{"compound": "monoclinic Sc2Fe2CP2", "space_group": "No. 12", "method": "r²SCAN with spin–orbit coupling", "orbital moment μL of Fe for spins parallel to [1 0.93 0.06] [μB]": 0.027, "orbital moment μL of Fe for spins parallel to [−0.18 1 −0.16] [μB]": 0.016}
{"compound": "hexagonal BaOsH9", "space_group": "No. 194", "method": "r²SCAN", "principal EFG component Vzz at the Os site [×10²¹ V/m²]": -2.20, "EFG asymmetry parameter η at the Os site": 0.00}
{"compound": "cristobalite-type PON", "space_group": "No. 24", "method": "r²SCAN", "N rms displacement from equilibrium along a, ⟨u_a²⟩^(1/2), at 298 K [angstrom]": 0.079, "rms vibrational amplitude of N in the b direction at 298 K [angstrom]": 0.084, "root mean square atomic displacement (N, ∥ c, 298 K) [angstrom]": 0.089}
{"compound": "AgV2Te4", "space_group": "I41/amd", "method": "r²SCAN with spin–orbit coupling", "orbital moment μL of Te for spins parallel to the c axis [μB]": 0.008, "mL(Te) with spins along the a direction [μB]": 0.007}